{"formula": "α-In2Se3-structured Ga2Se3 single layer", "case": "at -4% biaxial strain, uniform polarization reversal at fixed lattice", "xc": "DFT (PBEsol)", "remark": "not checked against measurements; the gap closes away from the polar form, so it's sensitive to the k-mesh", "switching barrier [meV per 5-atom cell]": 44.50}
{"formula": "α-In2Se3 monolayer", "case": "at +1% biaxial strain, uniform polarization reversal at fixed lattice", "xc": "r2SCAN+rVV10", "remark": "not checked against measurements", "switching barrier [meV per 5-atom cell]": 45.87}
{"formula": "α-In2Se3-structured In2S3 single layer", "case": "at +4% biaxial strain, uniform polarization reversal at fixed lattice", "xc": "r2SCAN+rVV10", "remark": "not checked against measurements", "switching barrier [meV per 5-atom cell]": 83.38}
{"formula": "α-In2Se3-structured Ga2S3 single layer", "case": "at +1% biaxial strain, uniform polarization reversal at fixed lattice", "xc": "PBEsol in Quantum ESPRESSO on VASP's geometries", "remark": "not checked against measurements", "switching barrier [meV per 5-atom cell]": 113.41}